When the silicon vacancy (V_Si) in α-moly disilicide [I4/mmm] is calculated with r2SCAN (remark: not checked against measurements), the lowest principal value of the elastic dipole (positive if it expands the crystal) is -10.8 eV, the middle principal value of the elastic dipole (positive if it expands the crystal) is -10.8 eV and the highest principal value of the elastic dipole (positive if it expands the crystal) is 12.1 eV.
We ran HSE06 on interstitial-type H defect near the boundary of non-crystalline Al2O3 on non-crystalline SiO2 (2.5 Å from interface 2 in a-Al2O3, bonded to 1 O for q = +1 and to 2 Al for q = -1) (remark: one site in one model; a metastable level; this method missed its lab check) and found that its transition level above valence band of amorphous Al2O3 (0/-1) is 2.09 eV, its transition level below conduction band of amorphous Al2O3 (0/-1) is 3.35 eV, its transition level above valence band of amorphous SiO2 (0/-1) is 2.57 eV and its transition level below conduction band of amorphous SiO2 (0/-1) is 4.90 eV.